formula, symmetry, case, functional, result
BaB2GeO6, "R-3, No. 148", -, HSE06, calculated lowest direct bandgap 6.396 eV
Pt2Hf3SSe9, "P3m1, No. 156", -0.5% strain applied along the [1-100] axis, RS-DDH+SOC, calculated lowest direct bandgap 1.389 eV
PbSn3Cs4Sb4, "P3m1, No. 156", "-2.4% equibiaxial strain in (10-10), other strain components zero", GW (G₀W₀@r²SCAN), calculated lowest direct bandgap 0.512 eV
BAl2N3, "Cmc21, No. 36", -, PBEsol, calculated lowest direct bandgap 4.707 eV
Zn2GeTe4, "I-42m, No. 121", +0.75% strain applied along the [100] axis, HSE06, calculated lowest direct bandgap 1.817 eV; strain-induced change in total energy 0.177 meV per atom; tension-positive uniaxial stress 0.243 GPa
antifluorite distrontium silicide, -, (001)-plane biaxial strain: +1.6%, HSEsol, calculated lowest direct bandgap 0.707 eV
silver dicyanamide (AgC2N3), "Pnma, No. 62", -3% strain applied along the [001] axis, B1WC, calculated lowest direct bandgap 5.099 eV
GaIn2As3, "Cmc21, No. 36", -, HSEsol, calculated lowest direct bandgap 0.473 eV